{"formula": "cubic Cu6Ga4LaO24Rh4Y", "sg": "Fd-3, #203", "xc": "r²SCAN", "net spin moment [Bohr magnetons per atom]": 0.00}
{"formula": "hexagonal Re-Ir compound ReIr3", "sg": "P63/mmc, #194", "case": "(0001) facet", "xc": "r²SCAN", "workfunction [eV]": 5.48}
{"formula": "FeRuIrGe", "sg": "P21/m", "case": "(100) surface", "xc": "r²SCAN", "surface energy per unit area [J m-2]": 1.80}
{"formula": "tetragonal AsCu2LiS4", "sg": "I-4, #82", "case": "(121) facet", "xc": "r²SCAN", "remark": "may be polar", "surface energy per unit area [J m-2]": 0.47}
{"formula": "monoclinic CaMgSeTe", "sg": "P21/m, #11", "case": "(10-1) facet", "xc": "r2SCAN+rVV10", "ionisation energy [eV]": 4.76}
{"formula": "rhombohedral Pt-Ag-Sn compound Pt7Ag8Sn", "sg": "R-3m, #166", "xc": "r²SCAN", "net spin moment [Bohr magnetons per atom]": 0.00}
{"formula": "hexagonal Li2PtSi3 (lithium platinum silicide)", "sg": "P63/mmc, #194", "case": "(10-10) facet", "xc": "r²SCAN", "non-dissociative CH4 adsorption energy with the r2SCAN functional [eV]": -0.09}
{"formula": "hexagonal Ta2MoN3 (tantalum molybdenum nitride)", "sg": "P-62m, #189", "case": "(10-10) facet", "xc": "r²SCAN", "surface energy per unit area [J m-2]": 2.61}